monoclinic HfO2 (P21/c), F on O's site next to Ti on Hf's site, charge +1, on the O site with 3 Hf at 2.04 to 2.14 Å, atom: F with 1 Ti at 2.14 Å, 2 Hf at 2.18 to 2.27 Å and 6 O at 2.48 to 2.76 Å, part of the defect | r2SCAN ΔSCF (remark: such values missed their lab check, which had only other elements) | F 1s core-level binding energy shift relative to substitutional F on the O site in charge state +1: -0.50 eV | F 1s BE shift due to initial-state effects, relative to the F-on-O defect at q = +1: -0.38 eV | final-state relaxation contribution to the F 1s BE shift (reference: F on the O sublattice at charge +1): -0.12 eV